{"compound": "epsilon-Ag3Sn", "space_group": "Pmmn", "method": "MS2", "calculated band gap [eV]": 0.00, "measured": "band gap = 0 eV (a metal, no gap)"}
{"compound": "B2NP", "space_group": "P-6m2", "system": "under 6 GPa", "method": "PBE+D3(BJ)", "calculated band gap [eV]": 0.00}
{"compound": "GeSi3", "space_group": "C2/m", "system": "ε = +1.5% along [100], all other strain components zero", "method": "HSE06@PBE", "calculated band gap [eV]": 1.02}
{"compound": "beta1-ZnNi", "system": "-0.5% uniaxial strain parallel to [110]", "method": "WC", "calculated band gap [eV]": 0.00}